According to harmonic transition-state theory on r2SCAN+rVV10//rev-vdW-DF2, the reaction Mo(CH2CHCH2)* + H* → Mo* + CH3CHCH2* on Mo(111) (remark: the same calculation in rev-vdW-DF2 missed its lab check on barriers; the saddle is only one stage's, and another may be higher; DFT didn't follow the whole path; the saddle is mainly another motion than the bond's breaking) has a log10 of the forward rate constant in site⁻¹ s⁻¹ at 200 °C and unit coverages of -2.6, a log10 of the forward rate constant in site⁻¹ s⁻¹ at 300 °C and unit coverages of 0.3, a log10 of the forward rate constant in site⁻¹ s⁻¹ at 400 °C and unit coverages of 2.3 and a log10 of the reverse rate constant in s⁻¹ at 300 °C, per site at unit coverages of 7.1. According to harmonic transition-state theory on rev-vdW-DF2, cyclo[C(CHC)CHCCHCHCH]* → cyclo[C(CHC)CCCHCHCH]* + H* on Ru(10-11) (remark: this method missed its lab check on barriers) has a log10 of the forward rate coefficient in s⁻¹ at 200 °C of 7.6, a log10 of the forward rate coefficient in s⁻¹ at 300 °C of 8.6, a log10 of the forward rate coefficient in s⁻¹ at 400 °C of 9.3 and a log10 of the reverse rate constant in s⁻¹ at 300 °C, per site at unit coverages of 5.9.